Simulation summary

scandium-doped Hf0.5Zr0.5O2, monoclinic P21/c polymorph, 6.25% cation-site substitution, 1.56% of O sites vacant as compensation, clamped to the polar phase's (001) plane at +1% biaxial strain, in its own lowest orientation, one quasi-random Hf15Zr15Sc2O63 cell; r2SCAN+rVV10; monoclinic angle 99.0 degrees; volume per cation site 34.80 Å³; mean in-plane stress (positive if tensile) 3.3 GPa
SO2 on fluorinated monoclinic HfO2(-111) with 18.3 F/nm², coverage 0.76 per nm², intact; r2SCAN+rVV10 (remark: the surface is metastable, as it has a lower form; a bond of the surface opens); shortest bond from adsorbate O to surface Hf 2.38 Å; largest change in S-O bond length on adsorption 0.022 Å
OH-terminated α-cristobalite SiO2(101) (4.9 single silanols/nm²), etch step (*NH)2(*O)SiF + HF(g) → (*NH)(*O)SiF2···*NH2 (HF adding across the Si-N back bond; NH in place of two of the site's O neighbours), 1.63 nm² cell; HSE06-D3(BJ)//r2SCAN+rVV10 (remark: not checked against measurements); adsorption energy before reaction (negative if bound) -0.52 eV; reaction energy (from the separated reactants to the product) -0.29 eV; reaction energy (from the separated reactants to the product, at the best site found) -0.44 eV
α-Al2O3, oxygen vacancy next to magnesium at the aluminum position, charge -1, atom: Al with 5 O at 1.88 to 2.08 Å, 1.7 Å from the defect; HSE06 ΔSCF on r2SCAN geometries (remark: such values missed their lab check, which had only other elements); core-level Al 2p binding-energy shift (relative to the perfect crystal) -1.04 eV
aqueous cleavage of the Si-C bond of Si(OH)3-CH2Cl (a cluster model of a low-k film, as made or after a plasma) by F⁻, 3 further explicit waters, etchant at 1 mol/L, associative path; DLPNO-CCSD(T)/CBS//B3LYP-D4 plus ωB97M-V/SMD solvation (remark: this method missed its lab check); Gibbs energy of the reactant complex relative to the separated reactants (25 °C) 12.9 kJ/mol; Gibbs energy of the first transition state relative to the separated reactants (Si-F forms, 25 °C) 43.5 kJ/mol; Gibbs energy of the intermediate relative to the separated reactants (adduct, 25 °C) 31.7 kJ/mol; Gibbs energy of the second transition state relative to the separated reactants (Si-C breaks and H transfer, 25 °C) 123.1 kJ/mol; Gibbs energy of the product complex relative to the separated reactants (25 °C) -73.0 kJ/mol
V_O near the a-SiO2/1L-MoS2 interface, 2.5 Å into the amorphous SiO2 from interface 1, total charge 0, reaction: Si-Si + H2 → Si-H + H-Si; r2SCAN+rVV10 (remark: one path at one site in one model; not checked against measurements); energy of the initial state relative to the neutral site alone and H2 in the gas -0.13 eV; energy of the transition state relative to the neutral site alone and H2 in the gas 1.75 eV; energy of the final state relative to the neutral site alone and H2 in the gas -1.70 eV
rock salt AlN with O on 6.25% of the anion sites and compensating vacancies on 2.08% of the cation sites, stress-free, Al47N45O3 cell; r2SCAN+rVV10; mean Bader charge of Al 2.55 e; mean Bader charge of N -2.54 e; mean Bader charge of O -1.78 e
reaction Ru(CH3NC(CH3)NCH2)(Me-amd)(CO)2* → Ru(Me-amd)(CO)2* + CH3NC(CH3)NCH2* on Ru(10-15), Me-amd: N,N'-dimethylacetamidinate; harmonic transition-state theory on optB88-vdW//rev-vdW-DF2 (remark: the same calculation in rev-vdW-DF2 missed its lab check on barriers; further bonds break past the saddle); log10 of the forward rate constant in s⁻¹ (200 °C) 8.5; log10 of the forward rate constant in s⁻¹ (300 °C) 9.1; log10 of the forward rate constant in s⁻¹ (400 °C) 9.6; log10 of the backward rate constant in s⁻¹ (300 °C, per site at unit coverages) -5.2